Computed values

amorphous HfO2 with 6.7 OH/nm², reaction O-H* + Hf(MeCp)2Me2 → O-Hf(MeCp)Me2* + MeCpH (Hf(MeCp)2Me2 = dimethylbis(methylcyclopentadienyl)hafnium) at a full inhibitor layer of (dimethylamino)trimethylsilane (bound by SiMe3(NMe2) + H* → SiC3H9* + C2H7N; 2.5 per nm²), less one molecule per cell,, 1.19 nm² cell, gas at 10 Pa by transition-state theory on ωB97M-V//r2SCAN+rVV10 (remark: not checked against measurements; one patch of a glass that a learned potential made; with estimated vibrations) → log10 of the net rate per site in s⁻¹, ignoring competing reactions (150 °C) -23.2, log10 of the net rate per site in s⁻¹, ignoring competing reactions (250 °C) -19.2, log10 of the net rate per site in s⁻¹, ignoring competing reactions (350 °C) -16.5
amorphous Si3N4 (4.3 NH2 and 4.3 NH per nm²) with MoO2Br2 chemisorbed at a surface N-H site as N-MoO2Br* after loss of HBr, reaction MoO2Br* + H2 → MoHOBr(OH)*, 1.16 nm² cell, gas at 10 Pa by transition-state theory on ωB97M-V//r2SCAN+rVV10 (remark: not checked against measurements; a lower path may exist; its edge-sharing tetrahedra may be unusually reactive; one patch of a glass that a learned potential made; the precursor's own reaction is doubtful; the product can fall back, so it assumes a further step that takes 1 s; the slab has a lower form; with estimated vibrations) → log10 of the net rate per site in s⁻¹, ignoring competing reactions (150 °C) -22.9, log10 of the net rate per site in s⁻¹, ignoring competing reactions (250 °C) -18.2, log10 of the net rate per site in s⁻¹, ignoring competing reactions (350 °C) -16.7, log10 of the net rate per site in s⁻¹, ignoring competing reactions (450 °C) -16.0
amorphous SiO2 with 4.1 OH per nm², reaction O-[C4H12NSi]* + HfCpCl3 → O-Hf(C5H5)Cl2* + [C4H12NSi]Cl (HfCpCl3 = trichloro(cyclopentadienyl)hafnium) at a full inhibitor layer of bis(dimethylamino)dimethylsilane (bound by SiMe2(NMe2)2 + H* → SiC4H12N* + C2H7N; 2.1 per nm²), 1.45 nm² cell, gas at 10 Pa by transition-state theory on optB88-vdW//r2SCAN+rVV10 (remark: not checked against measurements; one patch of a glass that a learned potential made; the slab has a lower form; with estimated vibrations) → log10 of the net rate per site in s⁻¹, ignoring competing reactions (150 °C) -19.8, log10 of the net rate per site in s⁻¹, ignoring competing reactions (250 °C) -16.5, log10 of the net rate per site in s⁻¹, ignoring competing reactions (350 °C) -14.3
clean tungsten (110) surface, reaction Mo(NtBu)2(NMe2)2 → Mo(NtBu)2(NMe2)* + NMe2* (Mo(NtBu)2(NMe2)2 = bis(tert-butylimido)bis(dimethylamido)molybdenum) at a full inhibitor layer of aniline (bound by aniline → C6H6N* + ½ H2; 2.0 per nm²), 1.48 nm² cell, gas at 10 Pa by transition-state theory on rev-vdW-DF2//r2SCAN+rVV10 (remark: not checked against measurements; an unconfirmed saddle; the product can fall back, so it assumes a further step that takes 1 s; with estimated vibrations) → log10 of the net rate per site in s⁻¹, ignoring competing reactions (150 °C) -19.5, log10 of the net rate per site in s⁻¹, ignoring competing reactions (250 °C) -19.5, log10 of the net rate per site in s⁻¹, ignoring competing reactions (350 °C) -19.5
bare Ru(0001), reaction [C6H17N2Si]* + Ta(NMe2)5 → NMe2* + [C6H17N2Si]Ta(NMe2)4* (Ta(NMe2)5 = pentakis(dimethylamido)tantalum) at a full inhibitor layer of bis(dimethylamino)dimethylsilane (bound by SiMe2(NMe2)2 → SiC6H17N2* + ½ H2; 1.9 per nm²), 1.57 nm² cell, gas at 10 Pa by transition-state theory on rev-vdW-DF2//r2SCAN+rVV10 (remark: not checked against measurements; from a constrained structure, not a true saddle; the final products' energy is unknown; with estimated vibrations) → log10 of the net rate per site in s⁻¹, ignoring competing reactions (150 °C) -40.8, log10 of the net rate per site in s⁻¹, ignoring competing reactions (250 °C) -34.3, log10 of the net rate per site in s⁻¹, ignoring competing reactions (350 °C) -29.9
amorphous Al2O3 with 7.2 OH/nm², reaction O-H* + AlMe2(OiPr) → O-AlMe(OiPr)* + CH4 (AlMe2(OiPr) = isopropoxodimethylaluminium) at a full inhibitor layer of (dimethylamino)trimethylsilane (bound by SiMe3(NMe2) + H* → SiC3H9* + C2H7N; 2.7 per nm²), 1.11 nm² cell, gas at 10 Pa by transition-state theory on ωB97M-V//r2SCAN+rVV10 (remark: not checked against measurements; one patch of a glass that a learned potential made; the slab has a lower form; with estimated vibrations) → log10 of the net rate per site in s⁻¹, ignoring competing reactions (150 °C) -4.2, log10 of the net rate per site in s⁻¹, ignoring competing reactions (250 °C) -4.5, log10 of the net rate per site in s⁻¹, ignoring competing reactions (350 °C) -4.7
clean molybdenum (110) surface, reaction GaCl3 → GaCl2* + Cl* at a full inhibitor layer of aniline (bound by aniline → C6H6N* + ½ H2; 2.6 per nm²), 1.54 nm² cell, gas at 10 Pa by transition-state theory on r2SCAN+rVV10 (remark: not checked against measurements; from a constrained structure, not a true saddle; the inhibitors move aside, over an unknown barrier; the product can fall back, so it assumes a further step that takes 1 s; with estimated vibrations) → log10 of the net rate per site in s⁻¹, ignoring competing reactions (150 °C) -6.0, log10 of the net rate per site in s⁻¹, ignoring competing reactions (250 °C) -4.9, log10 of the net rate per site in s⁻¹, ignoring competing reactions (350 °C) -5.3
amorphous MoO3 with 4.1 OH per nm² (a model of molybdenum's native oxide), reaction O-H* + SiMe3(NMe2) → O-SiMe3* + HNMe2 (SiMe3(NMe2) = (dimethylamino)trimethylsilane), 1.46 nm² cell, gas at 10 Pa by transition-state theory on HSE06-D3(BJ)//r2SCAN+rVV10 (remark: r2SCAN+rVV10 missed its lab check on sticking probabilities; a lower, reacted state exists; an electron probably moves on adsorption; from a constrained structure, not a true saddle; one patch of a glass that a learned potential made; the adsorbed molecule is an ion; with estimated vibrations) → log10 of the net rate per site in s⁻¹, ignoring competing reactions (150 °C) 0.0, log10 of the net rate per site in s⁻¹, ignoring competing reactions (250 °C) -0.6, log10 of the net rate per site in s⁻¹, ignoring competing reactions (350 °C) -0.9, log10 of the net rate per site in s⁻¹, ignoring competing reactions (450 °C) -1.2